Computed values

When a neutral Te vacancy in Zn2STe (P-4m2) (32-atom cell) is calculated with PBE, the mean radial displacement of the defect's first coordination shell (positive outward) is -0.118 Å and the maximum atomic displacement in the host lattice is 0.802 Å.
When the Vac<sub>Zn</sub>[0] defect (site 4 of 4) in CdZn<sub>4</sub>S<sub>5</sub> (Cm, #8) (30 atoms per supercell) is calculated with PBE, the mean radial displacement of the defect's first coordination shell (positive outward) is 0.011 Å and the maximum atomic displacement in the host lattice is 0.089 Å.
When the Vac<sub>Si</sub>[0] defect in HfSiO<sub>4</sub> (Cmmm, #65) (24 atoms per supercell) is calculated with PBEsol, the mean radial displacement of the defect's first coordination shell (positive outward) is 0.327 Å and the maximum atomic displacement in the host lattice is 0.505 Å.
When the Vac<sub>Cl</sub>[0] defect (site 2 of 2) in K<sub>4</sub>Na<sub>4</sub>AsPCl<sub>2</sub> (Pm, #6) (24 atoms per supercell) is calculated with PBEsol, the mean radial displacement of the defect's first coordination shell (positive outward) is 0.053 Å and the maximum atomic displacement in the host lattice is 0.105 Å.